Relaxed structures from a DFT study of interstitial H in amorphous In-Al-Zn oxide (In:Al:Zn = 3:1:2)

They can include metastable forms and reference structures, such as a clean host or a free molecule. Learned potentials proposed many of the starting structures, and made any amorphous part.

A periodic cell (Al11HIn33O88Zn22, charge +1), relaxed in r2SCAN:
155
Lattice="12.6124 0 0 0 12.6124 0 0 0 12.6124" pbc="T T T"
O 6.766 1.539 0.049
O 0.679 0.742 0.249
In 0.979 2.855 0.162
Al 8.612 4.79 0.248
O 10.224 5.475 0.339
In 9.05 8.029 0.308
Al 6.161 12.494 0.352
O 4.672 9.846 0.621
Zn 3.212 11.166 0.604
O 9.555 10.1 0.705
Zn 1.41 8.103 0.917
O 4.531 0.018 1.01
O 12.007 7.791 1.007
O 1.417 10.089 1.045
O 2.716 2.829 1.426
In 2.846 5.057 1.409
O 0.652 4.448 1.534
In 11.676 9.939 1.474
O 7.127 11.689 1.605
O 7.912 4.179 1.737
Zn 7.006 2.416 1.844
In 11.682 5.791 1.841
In 9.205 12.06 1.818
O 4.882 5.576 1.862
In 6.865 6.232 2.035
Zn 0.52 0.333 2.128
O 11.34 12.001 2.096
O 2.404 7.11 2.154
O 8.784 7.214 2.169
In 3.79 1.391 2.419
In 5.741 10.27 2.373
Zn 4.134 7.739 2.615
O 6.038 8.196 2.673
O 8.614 1.546 2.776
O 2.288 12.291 2.822
O 5.522 2.657 3.045
Zn 2.042 10.306 2.97
Zn 9.082 3.596 3.205
O 10.759 4.439 3.164
O 10.504 9.262 3.216
Zn 1.142 3.46 3.322
O 3.794 9.737 3.498
O 0.233 10.15 3.493
O 0.62 1.621 3.623
O 2.677 4.634 3.594
Al 9.29 8.078 3.576
O 0.007 6.482 3.737
In 4.776 4.755 3.819
Zn 11.367 11.439 4.012
O 6.763 5.788 4.067
O 9.312 11.84 4.116
Al 8.829 0.927 4.436
O 5.974 10.981 4.369
O 3.822 1.277 4.515
In 2.084 6.505 4.513
O 4.209 6.848 4.483
In 12.072 8.458 4.456
O 8.054 8.809 4.602
O 10.152 7.109 4.839
In 6.131 7.739 4.843
In 2.108 0.198 4.917
In 11.359 5.262 4.947
O 8.3 3.807 5.031
Al 4.434 10.359 5.046
Zn 7.829 10.797 4.964
In 5.683 1.911 5.125
O 10.108 1.912 5.209
O 0.347 3.846 5.291
In 12.176 1.854 5.449
O 7.449 0.886 5.505
O 1.227 8.158 5.527
O 12.388 12.28 5.516
O 5.553 4.06 5.622
Al 7.16 4.992 5.675
O 3.245 11.26 5.988
O 5.105 9.137 6.179
Al 9.381 3.196 6.254
O 2.435 5.624 6.429
O 7.278 6.743 6.364
In 9.196 8.184 6.432
O 11.233 9.192 6.407
O 1.555 1.58 6.498
O 10.456 4.524 6.631
Zn 11.511 11.047 6.792
In 1.794 3.723 6.917
O 8.204 10.072 6.93
O 5.501 1.899 7.271
In 0.512 8.572 7.437
O 7.36 4.558 7.531
Zn 5.236 3.976 7.601
Zn 7.228 1.215 7.705
O 11.734 1.672 7.686
O 8.966 2.228 7.679
In 3.447 6.842 7.742
O 10.044 12.049 7.668
In 6.225 9.795 7.8
O 0.652 10.733 7.902
In 0.744 0.25 7.977
Al 6.941 6.382 8.121
In 2.983 10.633 8.059
Al 10.178 1.077 8.239
Zn 10.721 5.732 8.176
O 5.192 5.928 8.188
O 9.445 7.169 8.165
O 2.526 8.634 8.159
Zn 3.995 1.479 8.344
O 3.438 3.386 8.299
O 12.42 6.803 8.257
Al 8.703 11.123 8.297
O 7.138 11.967 8.416
O 2.741 0.023 8.621
O 0.655 4.1 8.655
O 6.867 8.119 8.737
O 4.857 10.452 9.247
Al 0.676 5.737 9.342
In 8.324 3.917 9.351
O 2.415 6.065 9.449
O 10.417 4.262 9.458
In 12.068 2.736 9.616
O 7.308 2.059 9.776
O 7.609 5.913 9.777
O 9.056 10.295 9.771
Zn 5.74 12.202 9.811
In 8.687 8.146 9.854
O 0.37 0.716 9.995
O 10.239 1.19 9.987
O 4.564 1.048 10.288
In 3.21 4.22 10.3
In 2.443 0.618 10.78
O 5.252 4.176 10.763
O 12.521 5.671 10.903
Zn 5.773 2.38 11.025
O 2.101 2.642 11.016
O 4.681 7.64 11.031
In 5.992 6.069 11.095
Zn 2.799 7.156 11.135
O 10.223 7.911 11.235
H 11.269 10.327 11.249
In 5.517 9.51 11.349
O 2.693 11.295 11.332
In 8.601 1.587 11.37
Zn 10.933 4.617 11.368
O 1.256 8.25 11.501
O 6.533 11.528 11.502
O 8.677 3.652 11.557
Zn 12.037 7.408 11.573
O 7.531 8.851 11.62
Zn 1.195 10.176 11.577
Zn 8.533 10.726 11.643
In 11.589 0.406 11.651
O 11.742 2.781 11.709
O 11.934 10.817 11.76
O 2.874 5.42 12.018
O 9.549 0.076 12.385
O 7.479 6.164 12.606

A periodic cell (Al11HIn33O88Zn22, charge +1), relaxed in HSE06:
155
Lattice="12.6124 0 0 0 12.6124 0 0 0 12.6124" pbc="T T T"
O 6.783 1.525 0.032
O 7.457 6.147 0.001
In 0.983 2.861 0.154
O 0.612 0.787 0.281
Al 8.612 4.8 0.259
In 9.078 8.037 0.318
Al 6.181 12.484 0.346
O 10.22 5.484 0.352
O 4.672 9.878 0.636
Zn 3.22 11.215 0.639
O 9.591 10.102 0.699
Zn 1.386 8.104 0.933
O 4.568 0.046 1.029
O 11.989 7.781 1.013
O 1.345 10.086 1.075
In 2.842 5.071 1.42
O 2.653 2.825 1.528
O 0.652 4.452 1.515
In 11.672 9.925 1.518
O 7.156 11.662 1.579
O 7.912 4.18 1.738
Zn 7.01 2.416 1.832
In 11.691 5.779 1.839
In 9.223 12.076 1.804
O 4.881 5.545 1.873
In 6.844 6.235 2.033
Zn 0.511 0.331 2.137
O 2.404 7.107 2.149
O 11.334 11.979 2.119
O 8.747 7.233 2.161
In 3.816 1.401 2.421
In 5.763 10.264 2.367
Zn 4.101 7.778 2.666
O 6.021 8.196 2.684
O 8.623 1.539 2.764
O 2.298 12.286 2.81
O 5.529 2.652 3.041
Zn 2.012 10.314 2.992
Zn 9.083 3.597 3.203
O 10.756 4.444 3.155
O 10.5 9.22 3.217
Zn 1.202 3.412 3.287
O 3.784 9.743 3.492
O 0.211 10.135 3.54
O 2.68 4.651 3.606
Al 9.28 8.052 3.582
O 0.639 1.592 3.66
O 12.61 6.469 3.742
In 4.771 4.775 3.827
Zn 11.364 11.448 4.035
O 6.758 5.798 4.066
O 9.302 11.843 4.112
O 5.977 10.99 4.335
Al 8.828 0.93 4.424
O 3.839 1.271 4.504
In 2.072 6.485 4.532
O 4.198 6.851 4.501
In 12.053 8.433 4.467
O 8.055 8.796 4.611
O 10.144 7.093 4.847
In 6.127 7.733 4.845
In 2.119 0.225 4.904
In 11.365 5.236 4.934
O 8.304 3.819 5.031
Al 4.444 10.372 5.02
Zn 7.83 10.786 4.952
In 5.688 1.924 5.112
O 10.111 1.919 5.191
O 0.344 3.824 5.305
O 7.446 0.906 5.482
In 12.173 1.846 5.456
O 1.2 8.121 5.529
O 12.368 12.284 5.54
O 5.556 4.062 5.606
Al 7.159 4.996 5.674
O 3.244 11.265 5.955
Al 9.383 3.194 6.245
O 5.131 9.164 6.15
O 2.429 5.604 6.44
O 7.267 6.744 6.364
In 9.195 8.18 6.431
O 11.233 9.181 6.412
O 1.559 1.571 6.507
O 10.46 4.521 6.618
Zn 11.513 11.035 6.815
In 1.772 3.717 6.932
O 8.193 10.062 6.935
O 5.502 1.907 7.25
In 0.512 8.565 7.428
O 7.356 4.562 7.529
Zn 5.223 3.981 7.584
Zn 7.226 1.215 7.69
O 11.729 1.656 7.679
O 8.97 2.216 7.661
O 10.042 12.032 7.692
In 3.42 6.819 7.753
In 6.223 9.768 7.795
O 0.662 10.731 7.898
In 0.752 0.248 7.978
In 2.989 10.624 8.006
Al 6.926 6.377 8.118
O 2.531 8.63 8.111
Al 10.172 1.067 8.232
Zn 10.721 5.744 8.159
O 5.178 5.935 8.167
O 9.446 7.185 8.164
Zn 3.995 1.48 8.319
O 3.426 3.385 8.303
O 12.435 6.802 8.255
Al 8.69 11.114 8.299
O 7.146 11.975 8.415
O 2.747 0.001 8.603
O 0.662 4.094 8.68
O 6.867 8.111 8.742
O 4.842 10.438 9.199
In 8.325 3.933 9.347
O 10.403 4.275 9.445
Al 0.673 5.737 9.35
O 2.412 6.059 9.466
In 12.022 2.749 9.584
O 7.34 2.089 9.78
O 7.59 5.906 9.771
O 9.039 10.28 9.768
Zn 5.733 12.156 9.803
In 8.683 8.141 9.854
O 0.404 0.772 9.978
O 10.251 1.203 9.978
O 4.587 1.034 10.246
In 3.208 4.215 10.31
In 2.475 0.622 10.735
O 5.239 4.176 10.772
O 12.503 5.696 10.894
Zn 5.78 2.372 10.998
O 2.211 2.618 11.106
In 5.995 6.049 11.101
O 4.702 7.63 11.073
Zn 2.805 7.145 11.156
O 10.206 7.895 11.232
H 11.287 10.384 11.161
In 8.619 1.613 11.372
Zn 10.929 4.628 11.371
In 5.543 9.483 11.402
O 2.667 11.346 11.398
O 1.272 8.262 11.519
O 6.516 11.498 11.503
In 11.604 0.43 11.624
O 8.702 3.667 11.565
Zn 12.039 7.431 11.573
O 7.548 8.841 11.639
Zn 1.187 10.191 11.611
Zn 8.551 10.716 11.646
O 11.773 2.813 11.668
O 11.943 10.873 11.672
O 2.866 5.403 12.031
O 9.565 0.106 12.38

A periodic cell (Al11In33O88Zn22), relaxed in r2SCAN:
154
Lattice="12.6124 0 0 0 12.6124 0 0 0 12.6124" pbc="T T T"
O 6.773 1.537 0.043
In 0.962 2.848 0.169
Al 8.61 4.773 0.245
O 0.69 0.752 0.261
In 9.012 8.004 0.288
Al 6.151 12.491 0.333
O 10.214 5.453 0.357
Zn 3.329 11.086 0.473
O 4.834 9.849 0.585
O 9.426 10.082 0.747
O 4.496 0.032 0.946
Zn 1.436 8.137 0.919
O 12.03 7.814 1.008
O 1.738 10.067 1.027
O 2.704 2.833 1.441
In 2.848 5.063 1.399
In 11.581 9.979 1.356
O 0.666 4.481 1.516
O 7.086 11.757 1.65
O 7.91 4.167 1.737
Zn 6.997 2.406 1.84
In 11.692 5.813 1.822
In 9.166 12.083 1.825
O 4.889 5.538 1.858
In 6.858 6.215 2.034
Zn 0.493 0.348 2.138
O 11.287 12.048 2.096
O 2.414 7.103 2.16
O 8.771 7.207 2.163
In 3.759 1.363 2.416
In 5.784 10.259 2.392
Zn 4.12 7.766 2.644
O 6.034 8.178 2.685
O 8.615 1.558 2.788
Zn 2.08 10.349 2.932
O 2.253 12.335 2.898
O 5.509 2.631 3.038
Zn 9.099 3.597 3.194
O 10.768 4.456 3.155
O 10.489 9.285 3.196
Zn 1.138 3.474 3.302
O 0.231 10.146 3.337
O 3.825 9.75 3.506
O 0.551 1.677 3.583
O 2.673 4.633 3.601
Al 9.292 8.085 3.555
O 0.015 6.486 3.732
In 4.771 4.737 3.813
Zn 11.371 11.421 3.966
O 6.761 5.768 4.062
O 9.301 11.845 4.129
Al 8.835 0.933 4.445
In 12.097 8.485 4.376
O 5.992 10.982 4.392
O 3.822 1.275 4.526
In 2.086 6.507 4.506
O 4.214 6.836 4.492
O 8.055 8.8 4.592
O 10.164 7.116 4.81
In 6.142 7.718 4.846
In 11.364 5.272 4.942
In 2.13 0.173 4.969
O 8.316 3.802 5.025
Zn 7.847 10.788 4.964
In 5.682 1.902 5.122
Al 4.453 10.351 5.063
O 10.117 1.908 5.222
O 0.341 3.853 5.313
In 12.185 1.847 5.435
O 7.458 0.911 5.517
O 1.246 8.205 5.47
O 12.396 12.264 5.465
O 5.557 4.048 5.614
Al 7.167 4.975 5.667
O 3.28 11.249 6.029
O 5.124 9.114 6.176
Al 9.392 3.198 6.257
O 2.411 5.639 6.434
O 7.304 6.723 6.352
In 9.227 8.183 6.409
O 11.257 9.207 6.357
O 1.545 1.573 6.498
O 10.454 4.536 6.626
Zn 11.527 11.061 6.765
In 1.769 3.734 6.935
O 8.228 10.069 6.907
O 5.506 1.905 7.275
In 0.524 8.581 7.388
O 7.362 4.541 7.524
Zn 5.235 3.972 7.595
Zn 7.241 1.231 7.702
O 11.753 1.67 7.701
O 8.99 2.233 7.688
In 3.45 6.848 7.736
O 10.061 12.055 7.657
In 6.249 9.797 7.78
O 0.665 10.747 7.874
In 0.749 0.257 8.009
Al 6.943 6.373 8.105
O 9.486 7.181 8.143
O 2.528 8.642 8.134
In 2.991 10.642 8.123
Al 10.197 1.077 8.25
Zn 10.74 5.726 8.177
O 5.196 5.926 8.152
O 12.452 6.79 8.192
O 3.43 3.391 8.289
Al 8.714 11.127 8.269
Zn 4.006 1.49 8.357
O 7.149 11.971 8.377
O 2.748 0.046 8.621
O 0.65 4.09 8.694
O 6.882 8.111 8.702
O 4.896 10.454 9.238
Al 0.683 5.753 9.329
In 8.33 3.915 9.356
O 2.425 6.067 9.441
O 10.418 4.275 9.47
In 12.062 2.711 9.677
O 9.023 10.282 9.734
O 7.334 2.036 9.769
O 7.605 5.909 9.757
In 8.707 8.139 9.828
Zn 5.785 12.217 9.805
O 0.379 0.686 10.033
O 10.276 1.169 10
O 4.588 1.05 10.285
In 3.209 4.218 10.299
O 5.265 4.168 10.72
In 2.465 0.609 10.807
O 12.527 5.766 10.882
Zn 5.803 2.379 11.025
O 2.122 2.633 11.032
O 4.689 7.645 10.986
In 5.988 6.066 11.083
Zn 2.798 7.178 11.129
O 10.184 7.781 11.235
O 2.718 11.247 11.209
In 5.577 9.503 11.289
In 8.641 1.579 11.368
Zn 10.973 4.702 11.362
Zn 12.052 7.531 11.545
O 1.282 8.284 11.502
O 6.569 11.54 11.488
O 8.637 3.641 11.551
O 7.546 8.813 11.566
Zn 1.143 10.243 11.627
Zn 8.636 10.726 11.616
In 11.627 0.179 11.675
O 11.746 2.87 11.731
O 2.929 5.436 12.008
O 11.96 10.747 11.988
O 9.53 0.034 12.373
O 7.466 6.142 12.603

A periodic cell (Al11HIn33O88Zn22, net moment 1 μB), relaxed in r2SCAN:
155
Lattice="12.6124 0 0 0 12.6124 0 0 0 12.6124" pbc="T T T"
O 6.723 1.513 0.008
O 7.486 6.137 -0.001
In 1.014 2.875 0.181
Al 8.617 4.773 0.233
O 10.227 5.452 0.319
In 8.747 8.137 0.269
Al 6.075 12.481 0.312
O 0.679 0.796 0.356
O 9.571 10.093 0.61
O 4.479 9.748 0.694
Zn 3.099 11.181 0.709
Zn 1.399 8.103 0.919
O 12.01 7.762 0.998
O 4.502 12.58 1.109
O 1.254 10.068 1.204
In 11.643 9.933 1.297
In 2.836 5.074 1.425
O 2.733 2.854 1.463
O 7.077 11.658 1.529
O 0.637 4.44 1.573
O 7.895 4.168 1.711
In 9.142 12.044 1.672
Zn 6.968 2.41 1.802
O 4.88 5.543 1.835
In 11.668 5.794 1.826
In 6.851 6.207 2.021
O 8.754 7.271 2.131
O 11.317 11.907 2.145
Zn 0.448 0.315 2.211
O 2.397 7.111 2.153
In 5.649 10.307 2.336
In 3.753 1.382 2.452
Zn 4.109 7.803 2.589
O 6.033 8.217 2.64
O 8.573 1.597 2.753
O 2.254 12.294 2.844
O 5.509 2.643 3.044
Zn 1.918 10.339 3.1
Zn 9.07 3.574 3.168
O 10.715 4.475 3.156
O 10.599 9.244 3.153
Zn 1.134 3.461 3.345
Al 9.324 8.1 3.532
O 3.699 9.712 3.517
O 2.677 4.63 3.613
O 0.605 1.625 3.691
O 0.016 6.494 3.734
In 4.778 4.736 3.799
Zn 11.084 11.182 3.918
O 9.132 11.828 3.915
O 6.774 5.754 4.033
O 0.239 10.332 3.995
O 5.897 10.997 4.32
Al 8.797 0.93 4.375
O 4.234 6.837 4.433
O 3.821 1.253 4.534
In 2.114 6.496 4.523
In 12.115 8.441 4.508
O 8.083 8.829 4.556
O 10.161 7.134 4.807
In 6.147 7.728 4.797
In 11.351 5.274 4.933
Zn 7.732 10.809 4.93
In 2.092 0.227 4.985
O 8.288 3.744 5.011
Al 4.392 10.335 5.031
In 5.691 1.886 5.117
O 10.119 1.837 5.192
O 0.347 3.899 5.303
H 10.514 11.061 5.435
O 7.445 0.829 5.476
In 12.204 1.917 5.526
O 5.558 4.042 5.606
Al 7.169 4.957 5.64
O 1.266 8.107 5.573
O 0.101 12.451 5.899
O 3.245 11.255 5.993
O 5.125 9.123 6.126
Al 9.379 3.134 6.225
O 7.299 6.709 6.297
O 2.514 5.642 6.439
In 9.182 8.191 6.415
O 11.257 9.085 6.488
O 1.698 1.737 6.598
O 10.435 4.483 6.592
Zn 11.651 10.988 6.676
O 8.184 10.103 6.857
In 1.835 3.79 6.959
O 5.491 1.871 7.254
O 7.364 4.543 7.511
In 0.533 8.529 7.489
Zn 5.247 3.969 7.584
O 11.713 1.744 7.704
O 8.95 2.192 7.661
O 10.113 12.033 7.687
Zn 7.207 1.204 7.753
In 3.477 6.852 7.795
In 6.209 9.831 7.759
In 0.744 0.278 7.954
In 2.937 10.625 8.024
O 0.633 10.664 7.951
Zn 10.716 5.698 8.13
Al 6.95 6.363 8.054
O 9.415 7.114 8.119
Al 10.182 1.064 8.241
O 5.214 5.916 8.169
O 12.413 6.744 8.216
O 2.537 8.616 8.194
Al 8.748 11.104 8.239
Zn 3.921 1.511 8.278
O 3.493 3.444 8.358
O 7.186 11.948 8.451
O 2.724 0.011 8.624
O 6.851 8.109 8.592
O 0.677 4.106 8.698
O 4.799 10.489 9.129
In 8.323 3.924 9.343
O 10.41 4.263 9.441
Al 0.659 5.74 9.36
O 2.392 6.077 9.467
In 12.063 2.737 9.603
O 9.151 10.132 9.607
O 7.609 5.936 9.739
O 7.293 2.081 9.763
In 8.588 8.059 9.802
Zn 5.673 12.211 9.76
O 0.399 0.745 9.991
O 10.236 1.184 9.988
O 4.555 1.121 10.224
In 3.245 4.256 10.351
In 2.481 0.631 10.756
O 5.275 4.29 10.868
O 12.443 5.761 10.885
Zn 5.754 2.451 10.988
O 4.554 7.683 10.955
O 2.174 2.647 11.069
In 6.021 6.241 11.08
Zn 2.699 7.183 11.147
Zn 10.119 10.239 11.238
O 10.134 8.113 11.278
In 8.591 1.572 11.353
Zn 10.934 4.601 11.358
In 5.372 9.549 11.383
O 2.613 11.329 11.438
O 8.672 3.65 11.529
O 1.191 8.329 11.521
O 7.24 8.517 11.471
O 6.134 11.501 11.484
Zn 11.949 7.452 11.605
Zn 1.062 10.261 11.567
In 11.659 0.454 11.689
O 11.804 2.825 11.686
O 11.853 10.887 11.787
O 2.727 5.439 12.038
O 9.713 0.373 12.536

A periodic cell (Al11HIn33O88Zn22, net moment 1 μB), relaxed in HSE06:
155
Lattice="12.6124 0 0 0 12.6124 0 0 0 12.6124" pbc="T T T"
O 7.463 6.12 0.013
In 1.003 2.891 0.155
Al 8.606 4.77 0.24
O 10.205 5.463 0.318
In 8.817 8.098 0.27
Al 6.138 12.473 0.306
O 0.606 0.851 0.356
O 9.585 10.076 0.604
O 4.484 9.828 0.772
Zn 3.144 11.345 0.835
O 11.963 7.717 0.988
Zn 1.345 8.062 0.958
O 4.612 0.063 1.135
In 11.604 9.912 1.291
O 1.134 10.003 1.258
In 2.851 5.07 1.429
O 2.68 2.852 1.516
O 7.14 11.63 1.512
O 0.634 4.43 1.558
O 7.899 4.153 1.714
In 9.184 12.072 1.659
Zn 6.98 2.394 1.8
O 4.897 5.494 1.84
In 11.665 5.764 1.813
In 6.839 6.214 2.027
O 8.734 7.287 2.138
O 11.303 11.896 2.14
Zn 0.45 0.298 2.177
O 2.408 7.089 2.153
In 3.794 1.427 2.444
In 5.713 10.309 2.362
Zn 4.075 7.856 2.646
O 8.594 1.557 2.744
O 6.021 8.216 2.659
O 2.299 12.251 2.693
O 5.527 2.644 3.055
O 10.715 4.463 3.141
Zn 1.889 10.315 3.104
Zn 9.066 3.569 3.172
O 10.613 9.233 3.165
Zn 1.181 3.411 3.307
Al 9.329 8.095 3.542
O 3.689 9.715 3.524
O 2.692 4.622 3.612
O 0.667 1.555 3.708
O 0.008 6.476 3.719
In 4.783 4.752 3.808
Zn 11.145 11.157 3.92
O 6.774 5.762 4.037
O 9.155 11.821 3.989
O 0.266 10.314 4.089
O 5.902 11.018 4.311
Al 8.799 0.936 4.385
O 4.223 6.832 4.444
O 3.825 1.216 4.503
In 2.103 6.457 4.524
In 12.114 8.416 4.509
O 8.092 8.823 4.569
O 10.165 7.126 4.81
In 6.142 7.719 4.801
In 2.084 0.227 4.947
In 11.36 5.252 4.906
O 8.299 3.764 5.016
Al 4.395 10.349 5.011
Zn 7.725 10.8 4.958
In 5.679 1.885 5.117
O 10.128 1.857 5.175
O 0.344 3.863 5.273
H 10.341 11.336 5.407
O 7.433 0.854 5.454
In 12.208 1.898 5.509
O 5.562 4.039 5.596
Al 7.167 4.962 5.647
O 1.227 8.026 5.586
O 3.227 11.265 5.946
O 0.09 12.451 5.892
O 5.145 9.142 6.088
Al 9.393 3.148 6.219
O 7.278 6.714 6.303
O 2.511 5.592 6.429
In 9.194 8.197 6.412
O 11.237 9.116 6.45
O 1.699 1.724 6.586
O 10.45 4.498 6.574
Zn 11.623 11.003 6.682
O 8.16 10.098 6.876
In 1.811 3.763 6.962
O 5.481 1.874 7.24
O 7.351 4.557 7.515
In 0.516 8.544 7.473
O 8.953 2.195 7.637
Zn 5.223 3.978 7.57
O 11.708 1.736 7.685
In 6.194 9.803 7.748
O 10.095 12.028 7.682
Zn 7.196 1.224 7.776
In 3.431 6.823 7.777
In 0.745 0.276 7.94
O 0.655 10.66 7.94
In 2.919 10.622 7.959
Zn 10.715 5.723 8.116
Al 6.92 6.369 8.056
O 9.405 7.137 8.119
O 2.537 8.607 8.129
Al 10.174 1.064 8.218
O 5.184 5.928 8.153
O 12.417 6.769 8.23
Al 8.728 11.107 8.249
Zn 3.918 1.506 8.275
O 3.474 3.439 8.362
O 7.2 11.976 8.474
O 2.71 0 8.619
O 6.83 8.106 8.613
O 0.664 4.111 8.693
O 4.764 10.522 9.012
In 8.321 3.951 9.334
O 10.392 4.281 9.421
Al 0.655 5.744 9.357
O 2.391 6.073 9.479
In 12.027 2.747 9.571
O 9.148 10.127 9.602
O 7.582 5.941 9.74
O 7.321 2.119 9.758
In 8.573 8.07 9.8
Zn 5.645 12.151 9.758
O 0.405 0.777 9.967
O 10.242 1.192 9.962
O 4.564 1.097 10.203
In 3.235 4.244 10.351
In 2.485 0.628 10.728
O 5.258 4.269 10.863
O 12.438 5.765 10.874
Zn 5.764 2.426 10.967
O 2.228 2.628 11.111
In 6.014 6.192 11.094
O 4.596 7.676 11.07
Zn 2.718 7.169 11.168
Zn 10.134 10.227 11.226
In 8.623 1.602 11.337
Zn 10.921 4.616 11.348
O 10.142 8.103 11.252
O 8.684 3.668 11.524
O 7.301 8.525 11.515
In 5.44 9.5 11.546
O 6.112 11.463 11.495
O 11.813 2.856 11.639
Zn 11.974 7.462 11.589
O 1.22 8.326 11.557
O 2.586 11.418 11.591
In 11.665 0.447 11.652
Zn 1.095 10.264 11.689
O 11.86 10.9 11.763
O 2.737 5.414 12.045
O 9.724 0.376 12.503
O 6.781 1.498 12.595

A periodic cell (Al11HIn33O88Zn22, charge -1), relaxed in r2SCAN:
155
Lattice="12.6124 0 0 0 12.6124 0 0 0 12.6124" pbc="T T T"
O 6.692 1.521 0.013
In 1.015 2.853 0.209
Al 8.617 4.788 0.234
O 10.226 5.478 0.323
In 8.797 8.124 0.293
Al 6.036 12.486 0.293
O 0.68 0.781 0.388
Zn 3.166 11.115 0.547
O 9.634 10.058 0.644
O 4.559 9.725 0.654
Zn 1.448 8.144 0.89
O 12.051 7.797 1.026
O 1.43 10.121 1.054
O 4.44 12.586 1.059
O 2.757 2.868 1.441
In 2.819 5.082 1.424
In 11.742 9.96 1.45
O 7.033 11.642 1.485
O 0.638 4.462 1.563
O 7.877 4.197 1.708
In 9.12 11.96 1.659
Zn 6.945 2.433 1.802
O 4.858 5.584 1.85
In 11.674 5.821 1.834
In 6.848 6.197 2.023
O 2.393 7.129 2.15
O 8.751 7.238 2.144
O 11.276 11.95 2.189
Zn 0.411 0.326 2.261
In 5.663 10.286 2.347
In 3.71 1.366 2.454
Zn 4.135 7.756 2.572
O 6.046 8.201 2.651
O 8.533 1.689 2.766
O 5.474 2.669 3.035
Zn 2.01 10.357 3.003
O 2.216 12.332 2.953
O 10.712 4.49 3.145
Zn 9.066 3.589 3.169
O 10.479 9.252 3.224
Zn 1.085 3.517 3.372
O 3.747 9.714 3.505
O 0.203 10.117 3.49
O 2.654 4.654 3.617
Al 9.274 8.055 3.57
O 0.548 1.698 3.651
In 4.758 4.736 3.804
O 0.004 6.48 3.761
O 8.933 11.848 3.799
O 6.76 5.743 4.041
Zn 11.033 11.162 3.966
Al 8.761 0.923 4.337
O 5.91 10.984 4.342
O 4.222 6.835 4.442
O 3.844 1.27 4.541
In 2.101 6.538 4.523
In 12.085 8.438 4.485
O 8.044 8.78 4.604
O 10.124 7.083 4.824
In 6.136 7.704 4.817
In 11.326 5.254 4.946
Zn 7.762 10.762 4.906
O 8.303 3.772 5.029
Al 4.411 10.317 5.043
In 2.159 0.223 5.059
In 5.698 1.921 5.115
O 10.111 1.809 5.179
O 0.319 3.886 5.329
H 10.485 11.311 5.428
O 7.457 0.911 5.513
In 12.207 1.862 5.51
O 1.266 8.183 5.536
O 5.546 4.057 5.62
Al 7.165 4.957 5.657
O 0.206 12.403 5.872
O 3.289 11.233 6.03
O 5.124 9.093 6.138
Al 9.386 3.103 6.218
O 7.285 6.689 6.32
O 2.468 5.672 6.443
In 9.221 8.192 6.438
O 11.277 9.049 6.47
O 1.717 1.757 6.622
O 10.432 4.455 6.615
Zn 11.564 11.004 6.657
O 8.21 10.092 6.882
In 1.81 3.806 6.964
O 5.488 1.877 7.261
O 7.346 4.527 7.536
In 0.526 8.534 7.472
Zn 5.262 3.963 7.613
Zn 7.219 1.185 7.699
O 11.72 1.716 7.699
O 8.961 2.189 7.676
In 6.225 9.818 7.748
In 3.479 6.844 7.799
O 10.123 12.026 7.777
In 0.729 0.241 7.95
O 0.644 10.649 7.984
Zn 10.728 5.684 8.136
Al 6.955 6.356 8.074
O 9.41 7.091 8.134
In 2.93 10.612 8.069
Zn 3.887 1.53 8.239
O 5.214 5.917 8.198
O 12.416 6.744 8.229
O 2.533 8.599 8.192
Al 10.187 1.067 8.274
Al 8.751 11.093 8.277
O 3.485 3.468 8.357
O 7.188 11.945 8.444
O 2.721 0.02 8.597
O 6.859 8.105 8.616
O 0.668 4.108 8.718
O 4.819 10.477 9.121
In 8.338 3.905 9.347
Al 0.657 5.745 9.378
O 10.421 4.259 9.46
O 2.393 6.071 9.472
In 12.073 2.722 9.622
O 9.157 10.124 9.649
Zn 5.658 12.23 9.725
O 7.305 2.069 9.775
O 7.618 5.921 9.754
In 8.606 8.048 9.821
O 0.393 0.736 9.997
O 10.251 1.224 10.017
O 4.542 1.137 10.196
In 3.237 4.252 10.357
In 2.481 0.638 10.727
O 5.271 4.275 10.866
O 12.455 5.76 10.911
O 4.586 7.689 10.931
Zn 5.754 2.439 10.979
O 2.155 2.649 11.072
In 6.015 6.218 11.076
Zn 2.726 7.2 11.129
O 10.163 8.094 11.284
In 5.441 9.547 11.345
Zn 10.155 10.219 11.277
O 2.641 11.299 11.284
In 8.583 1.568 11.379
Zn 10.947 4.6 11.376
O 8.681 3.647 11.547
O 1.203 8.324 11.488
O 7.296 8.535 11.491
Zn 1.06 10.271 11.53
O 6.122 11.53 11.45
Zn 11.979 7.465 11.624
In 11.656 0.445 11.721
O 11.81 2.822 11.712
O 11.871 10.898 11.819
O 2.774 5.465 12.038
O 9.688 0.337 12.538
O 7.479 6.144 12.605
